First-principles data

PBEsol on r2SCAN+rVV10 geometries gives an isolated slab with 6 metal-atom layers built from bulk antipolar Pbca ZrO2 in the (010) orientation (indexed on a 10.1 × 5.3 × 5.1 Å cell, bare) (remark: not checked against measurements; it may have no barrier to the lower form; only metastable) a surface formation energy (mean of both faces) of 1.57 J/m², an energy measured from that of the bulk P21/c monoclinic structure of 460.5 meV per cation and an unsigned vacuum potential jump ΔV_vac between opposite faces of 0.00 eV.

one-shot HSE06 on r2SCAN+rVV10 orbitals and geometries predicts that a free-standing (011) film of 8 cation layers cut from polar orthorhombic (Pca21) Hf0.5Zr0.5O2 (polar axis c, Hf and Zr in alternate planes, with 3 H2O taken up on each face and 1 × (H⁺ taken off on the positive face and H⁺ added on the negative face) per 37 Å² cell) (remark: not checked against measurements) has a surface formation energy (mean of both faces, relative to the crystal and free H2O at 0 K) of -0.07 J/m² and an E_form from bulk monoclinic P21/c and free molecular H2O at 0 K of 44.5 meV per cation.

LDA on r2SCAN+rVV10 geometries gives a slab model of the monoclinic HfO2 (111) surface (P21/c, free-standing, 5 cation layers) (with 3 HCl taken up on each face per 49 Å² cell) (remark: not checked against measurements) a surface formation energy (mean of both faces, relative to the crystal and free HCl at 0 K) of -0.15 J/m² and an E_form from bulk monoclinic P21/c and free molecular HCl at 0 K of -45.2 meV per cation.